Calculated properties

According to DFT (PBEsol), Zr2TaNb5Se12 (P1) has an atomic volume of 23 Å3/atom.